Simulation summary

| Crystal | Space group | System | Theory | Result |
|---|---|---|---|---|
| TiTaZnC | No. 160 | (11-20) facet, 6.1 Å slab | GGA-PBEsol | density of states within about 0.2 eV of the Fermi level 0.810 states/eV per atom |
| SbS | No. 164 | neutral antimony-on-sulfur antisite defect (Sb_S) (site 3 of 3), 36-atom supercell | rev-vdW-DF2 | calculated gap between filled and empty levels 0.000 eV |